First-principles data

cubic ordered Ba0.75Sr0.25Po (Pm-3m); PET-MAD-S 1.6 (machine-learned potential); ΔEf: -1.86 eV atom⁻¹
orthorhombic Ba3Sn2O7 (Cmmm), -0.8% biaxial strain in the (100) plane; HSE06; lattice parameter along the a axis: 4.149 angstrom; unit-cell parameter b: 22.67 angstrom; unit cell dimension c: 4.040 angstrom; density ρ: 6.654 g/cc; avg. NN distance rNN: 2.242 angstrom; d_min(Ba–first shell): 2.804 angstrom
rhombohedral Cd6Ni (R-3); PBEsol; density ρ: 9.411 g/cc; avg. NN distance rNN: 2.829 angstrom; lattice parameter along the a axis: 7.835 angstrom; unit cell dimension c: 7.300 angstrom; mean Ni-site bond distance (CN = 12): 2.929 angstrom
In5AlP5Sb (Pmm2), +2% uniaxial strain along [100]; GFN1-xTB (tight binding); cell volume per atom: 26.6 Å³ per atom
monoclinic Ge6H22N2O6P2 (P2_1/c); r²SCAN+rVV10 (remark: doubtful: it includes the strain energy of another functional's geometry); ΔEf: -0.53 eV atom⁻¹
GeSn2Zn3O6 (P4mm), at 1 GPa; DD-r²SCANH; calculated band gap: 2.58 eV
tetragonal CdB2O4 (cadmium metaborate) (I4/m); LDA; orientationally averaged effective hole mass (harmonic average): 1.408 mₑ
monoclinic Y6As5S (C2/m); PBEsol; cell volume per atom: 23.2 Å³ per atom
Co2PtNi8 (C2/m); optPBE-vdW; magnetic moment: 0.78 μB per atom
TiVGe2Si2 (F222); r²SCAN; Debye characteristic temperature from elastic data: 604.2 K
monoclinic ordered Ga0.5Al0.5N (Cm), +0.75% biaxial strain in the (100) plane; r²SCAN; lattice parameter along the a axis: 11.54 angstrom; unit-cell parameter b: 3.170 angstrom; unit cell dimension c: 5.486 angstrom; density ρ: 4.694 g/cc; avg. NN distance rNN: 1.911 angstrom; d_min(Al–first shell): 1.890 angstrom
orthorhombic LaAgO3 (Ama2); PBEsol; compression modulus: 111 GPa